First-principles data

HISS run on In-centred dangling bond with As₂O₂ back-bonding near the In-terminated InAs(001)/Al2O3 interface, depth 1.0 Å in InAs from interface 1, upper cation-terminated InAs(001)/Al2O3 interface (remark: one site in one model; shallow levels aren't counted) finished: thermodynamically stable charge state for all Fermi levels in the InAs gap = 1 e
r²SCAN+rVV10 run on one Ga atom on substrate-free monolayer 1H-MoSe2 with an isolated O_Se point defect in the top Se sublayer (remark: not checked against measurements) finished: penetration barrier from above, relative to the landing site = 3.62 eV, bottom-to-top penetration barrier (E_b) from the as-landed adsorbed state = 3.06 eV
r²SCAN+rVV10 run on 1T-SnS2-monolayer-supported Bi4 cluster, energetically preferred flat adsorption geometry finished: shortest intracluster Bi–Bi distance = 2.90 Å, min. distance to a surface sulfur atom = 2.95 Å, Bader net charge on the supported cluster (positive = electron-deficient) = 0.78 e, total Hirshfeld spin moment of the cluster = 0.0 μ_B, cluster/support interaction energy with the isolated cluster kept at its adsorbed geometry (positive for attraction) = 0.84 eV
rev-vdW-DF2 run on α-cristobalite SiO2(101) with 4.9 single silanols per nm², band of the Si-O stretch of OH bonded to Si (mixed with the motion of the slab's own bonds; the higher in wavenumber of 2 such; 2 modes per cell) at the reacting site after the step O-H* + HfCl4 → O-HfCl3* + HCl, 1.6 nm² cell (remark: the product may have lower forms) finished: ⟨d⟩ of the stretching bonds = 1.629 Å